Simulation summary

| Formula | Symmetry | System | Method | Maximum minus minimum axial CTE (300–1600 K, MD with a DFT-corrected MLIP) [ppm/K] |
|---|---|---|---|---|
| ZrSi2 | Cmcm | temperature: 1600 | PET-MAD corrected by r2SCAN | 5.4 |
| ordered Hf₀.₅Zr₀.₅N | R3̄m, #166 | temperature: 1600 | PET-MAD corrected by r2SCAN | 1.0 |